Computed values

crystal  case  method  remark  result
SiO2 on Si(001) (model 2)  Si dangling bond (backed by three Si, a model of the Pb1 centre) near the interface, 1.1 Å into the Si from interface 2, total charge 0, reaction: Si• + HF → Si-F + H  LC-ωPBE + transition-state theory with a kT/h prefactor  one path at one site in one model; the released atom ends up bonded, not free; an end point may not be fully relaxed; not checked against measurements  log10(kf/s⁻¹) with zero-point energy correction at 125 °C -4.1; log10(kf/s⁻¹) with zero-point energy correction at 400 °C 3.1
O vacancy close to the interface of polar 4H-SiC surfaces with nitrided SiO2  0.6 Å into the amorphous SiO2 from interface 2, the C face, (000-1), of 4H-SiC against nitrided SiO2, total charge +1, reaction: among the atoms of Si-H-C, a step that breaks C-H and forms C-Si and O-H  r2SCAN + transition-state theory with a kT/h prefactor  one path at one site in one model; a more direct path may be much lower; not checked against measurements  log10(kf/s⁻¹) with zero-point energy correction at 125 °C -1.4; log10(kf/s⁻¹) with zero-point energy correction at 400 °C 4.7
regular Si-Si bond near the SiO2/Si0.5Ge0.5(001) interface with Si0.5Ge0.5 strained to Si  1.6 Å into the Si0.5Ge0.5 from interface 1, total charge 0, reaction: Si-Si + HCl → Si-Cl + H-Si  r2SCAN + transition-state theory with a kT/h prefactor  one path at one site in one model; more than one step, with one saddle converged; not checked against measurements  log10(kf/s⁻¹) with zero-point energy correction at 125 °C -2.9; log10(kf/s⁻¹) with zero-point energy correction at 400 °C 3.8; common logarithm of the zero-point-corrected back-reaction rate in s⁻¹ at 125 °C 3.6; common logarithm of the zero-point-corrected back-reaction rate in s⁻¹ at 400 °C 7.7